With transition-state theory on rev-vdW-DF2//r²SCAN+rVV10 (no better than guessing on published processes), we obtain for the initial uptake of RuO4 after the inhibitor butanal (100 Pa; a full layer wherever it stays) on clean Ru(0001) surface versus an a-SiO2 surface with 4.1 OH groups per nm² (under 10 Pa of precursor) (remark: this method missed its lab check on sticking probabilities; first steps on ideal surfaces, not a film's selectivity; one patch of a glass that a learned potential made; the limits are for a further step that takes 1 s or no time; the slab has a lower form; this approach missed its lab check on selectivity) a lower limit of log10 of the uptake-rate ratio Ru(0001)/SiO2 at 150 °C of 11.3, a lower limit of log10 of the uptake-rate ratio Ru(0001)/SiO2 at 250 °C of 9.2, a lower limit of log10 of the uptake-rate ratio Ru(0001)/SiO2 at 350 °C of 7.5, an upper limit of log10 of the uptake rate on Ru(0001) over that on SiO2 at 150 °C of 23.8, an upper limit of log10 of the uptake rate on Ru(0001) over that on SiO2 at 250 °C of 21.6 and an upper limit of log10 of the uptake rate on Ru(0001) over that on SiO2 at 350 °C of 19.8.